DFT results

compound	space group	system	functional	net magnetic moment μ [Bohr magnetons per atom]
NiPtFe2	Pmmm	-	revPBE	1.60
tolbachite (CuCl2)	C2/m	sheared by +4.5% between the [100] and [010] axes	r2SCANh	0.00
VAg3	Pm-3m	-1% uniaxial strain along [111]	LDA	0.84
Au2Ti	I4/mmm	+1.6% (001) biaxial strain	LDA	0.00